DFT results

- a regular Hf-O bond near the interface of HfO2 on GaN(0001), 1.4 Å into the amorphous HfO2 from interface 1, the Ga face, (0001), of GaN against HfO2, total charge 0, reaction: among the atoms of Hf-O + H2, a step that breaks H-H and forms O-H, Hf-H and Hf-H: r2SCAN+rVV10 (remark: one path at one site in one model; a more direct path may be much lower; not checked against measurements) ΔE‡ (forward) 0.96 eV, E_a,rev 0.99 eV
- silicon dangling bond back-bonded to three silicon atoms near the interface of Al₂O₃ with Si(001), 0.5 Å into the Si from interface 2, the lower (001) face of Si against Al2O3, total charge -1, reaction: Si-H + H in a bond of the channel → bare Si + H2: HISS (remark: one path at one site in one model; the bonds that change differ from those named; the same calculation in HSE06 missed its lab check) ΔE‡ (forward) 1.28 eV, E_a,rev 1.11 eV, energy difference between final and initial states, E_f − E_i 0.17 eV
- O vacancy near the interface of SiO₂ on the polar faces of 4H-SiC, 5.6 Å into the amorphous SiO2 from interface 2, the C face, (000-1), of 4H-SiC against SiO2, total charge 0, reaction: Si-Si + a free H atom → Si• + H-Si, or a bridge of H: hybrid DFT (HSE06) (remark: one path at one site in one model; not checked against measurements) ΔE‡ (forward) 0.16 eV, E_a,rev 1.21 eV, energy difference between final and initial states, E_f − E_i -1.05 eV
- ordinary Si–N bond near the interface between the Si₃N₄ film and the polar surfaces of Al₀.₂₅Ga₀.₇₅N, 1.1 Å into the amorphous Si3N4 from interface 2, the N face, (000-1), of Al0.25Ga0.75N against Si3N4, total charge 0, reaction: among the atoms of Si-N + a free H atom, a step that forms N-H: hybrid DFT (HSE06) (remark: one path at one site in one model; a more direct path may be much lower; an end point may not be fully relaxed; the start is hardly a minimum; the climb out of an intermediate well exceeds this barrier; more than one step, with one saddle converged; not checked against measurements) ΔE‡ (forward) 0.00 eV
- an N vacancy near the interface of SiO2 on the polar faces of Al0.25Ga0.75N, 3.9 Å into the Al0.25Ga0.75N from interface 1, the metal face, (0001), of Al0.25Ga0.75N against SiO2, total charge +2, reaction: H in the N vacancy → the vacancy + H on a nearby anion: DFT (r2SCAN) (remark: one path at one site in one model; not checked against measurements) ΔE‡ (forward) 2.08 eV
- near-interface Si dangling bond backed by three C, Al₂O₃ on 4H-SiC(0001), 0.9 Å into the 4H-SiC from interface 1, the Si face, (0001), of 4H-SiC against Al2O3, total charge 0, reaction: Si-H + H′2 → Si-H′ + HH′: hybrid DFT (HSE06) (remark: one path at one site in one model; this method missed its lab check) ΔE‡ (forward) 1.87 eV, E_a,rev 1.87 eV, energy difference between final and initial states, E_f − E_i 0.00 eV
- unsaturated bond on a Si atom bonded to three O atoms, close to the interface of SiO₂ on Si₀.₇₅Ge₀.₂₅(001) strained to match Si, 3.6 Å into the amorphous SiO2 from interface 2, total charge +1, reaction: Si-H → bare Si + H on a nearby anion: DFT (r2SCAN) (remark: one path at one site in one model; a carrier stays in the bands, so the reacting atoms have another charge; the same calculation in HSE06 missed its lab check) ΔE‡ (forward) 3.72 eV, E_a,rev 1.09 eV, energy difference between final and initial states, E_f − E_i 2.62 eV
- O vacancy in the near-interface region of SiO₂ on strained Si₀.₅Ge₀.₅(001) (matched to Si), 5.7 Å into the amorphous SiO2 from interface 1, total charge 0, reaction: Si-Si + HF → Si-F + H-Si: DFT (r2SCAN) (remark: one path at one site in one model; the reactants have a lower arrangement; not checked against measurements) ΔE‡ (forward) 1.22 eV, energy difference between final and initial states, E_f − E_i -2.54 eV
- an O vacancy near the interface of amorphous ZrO2 on amorphous Al2O3, 1.9 Å into the amorphous Al2O3 from interface 1, total charge 0, reaction: the O vacancy + H2 → 2 H on its cations: RPBE (remark: one path at one site in one model; not checked against measurements) ΔE‡ (forward) 1.23 eV, E_a,rev 2.25 eV, energy difference between final and initial states, E_f − E_i -1.02 eV
- near-interface O vacancy in Al₂O₃/Al₀.₂₅Ga₀.₇₅N(0001), 4.8 Å into the amorphous Al2O3 from interface 1, the Ga face, (0001), of Al0.25Ga0.75N against Al2O3, total charge +2, reaction: H in the O vacancy + H on a nearby anion → the vacancy + H2: DFT (r2SCAN) (remark: one path at one site in one model; not checked against measurements) ΔE‡ (forward) 1.04 eV, E_a,rev 0.25 eV, energy difference between final and initial states, E_f − E_i 0.79 eV
- As dangling bond backed by two Ga and one As, near the Al₂O₃/As-terminated GaAs(001) interface, 1.6 Å into the GaAs from interface 2, the lower As-terminated (001) face of GaAs against Al2O3, total charge 0, reaction: As-H + H′2 → As-H′ + HH′: hybrid DFT (HSE06) (remark: one path at one site in one model; an end point may not be fully relaxed; more than one step, with one saddle converged; the path dips below its start; not checked against measurements) ΔE‡ (forward) 0.83 eV